Calculated properties

monoclinic HfO₂ (P2₁/c), pair made of titanium on the hafnium site and the lithium interstitial, charge +1, atom: Ti with 7 O at 1.91 to 2.49 Å and 1 Li at 2.37 Å, part of the defect | HSE06 ΔSCF on r2SCAN geometries (remark: such values missed their lab check, which had only other elements) | core-level Ti 2p binding-energy shift (relative to Ti on Hf's site at charge 0) 0.30 eV